the gas-phase dissociative electron attachment e⁻ + SiH2(NEt2)2 → SiH2(NEt2) + NEt2⁻ | r2SCAN-D4//ωB97X-D3(BJ) (remark: not checked against measurements) | thermochemical threshold energy at 0 K 2.95 eV
gas-phase electron-impact dissociative ionization e + CHBrI2 → CHBrI⁺ + I + 2e | PBE0-D3(BJ)//ωB97X-D3(BJ) | thermochemical threshold energy at 0 K 9.82 eV
gas-phase ion-pair formation e⁻ + BH2Ph → BH2⁺ + Ph⁻ + e⁻ | B2GP-PLYP-D3(BJ)//ωB97X-D3(BJ) (remark: not checked against measurements) | thermochemical threshold energy at 0 K 12.27 eV
gas-phase electron-impact dissociative ionization e + ReO3H → ReO3⁺ + H + 2e | r2SCAN-D4//ωB97X-D3(BJ) (remark: not checked against measurements) | thermochemical threshold energy at 0 K 13.92 eV
gas-phase dissociative ionization e⁻ + Si(nBu)F2 → SiF2⁺ + nBu + 2 e⁻ | ωB97M-V//ωB97X-D3(BJ) (remark: not checked against measurements) | thermochemical threshold energy at 0 K 12.28 eV
gas-phase electron-impact dissociative ionization e + C2HCl3 → CHClCCl⁺ + Cl + 2e, parent molecule: trichloroethylene | PBE0-D3(BJ)//ωB97X-D3(BJ) | thermochemical threshold energy at 0 K 12.48 eV
gas-phase dissociative electron attachment e⁻ + AlMe2(OH) → AlMe2 + OH⁻ | B2GP-PLYP-D3(BJ)//ωB97X-D3(BJ) (remark: not checked against measurements) | thermochemical threshold energy at 0 K 3.86 eV
gas-phase dissociative ionization e⁻ + InMe2(nPr) → InMe(nPr) + CH3⁺ + 2 e⁻ | r2SCAN-D4//ωB97X-D3(BJ) (remark: not checked against measurements) | thermochemical threshold energy at 0 K 12.56 eV
the gas-phase dissociative ionization e⁻ + W(SiMe3)F5 → WF5 + SiMe3⁺ + 2 e⁻ | PBE0-D3(BJ)//ωB97X-D3(BJ) (remark: not checked against measurements) | thermochemical threshold energy at 0 K 8.13 eV
gas-phase dissociative electron attachment e⁻ + GeMe3(OtBu) → GeMe2(OtBu) + CH3⁻ | PBE0-D3(BJ)//ωB97X-D3(BJ) (remark: not checked against measurements) | thermochemical threshold energy at 0 K 3.34 eV
dissociative electron capture by gaseous GeH2(SiH3) to give GeH(SiH3) + H⁻ | ωB97M-V//ωB97X-D3(BJ) (remark: not checked against measurements) | thermochemical threshold energy at 0 K 1.73 eV
the gas-phase dissociative electron attachment e⁻ + CuH(dmap) → Cu(dmap)⁻ + H, dmap: 1-dimethylamino-2-propoxo | PBE0-D3(BJ)//ωB97X-D3(BJ) (remark: not checked against measurements) | thermochemical threshold energy at 0 K 1.86 eV